DFT results

formula & system & method & remark & shortest bond from adsorbate B to surface Mo [Å] & shortest bond from adsorbate H to surface Mo [Å] & longest B-H bond length within the adsorbate [Å] \\
\hline
BH3 on F/Mo(110) at an F precoverage of 10.7 atoms/nm² & cell cross-section 1.12 nm^2 & rev-vdW-DF2 & the layer rearranges into a higher form than its reference, and a lower one may exist; the layer has a lower arrangement that the search missed & 2.32 & 1.92 & 1.32 \\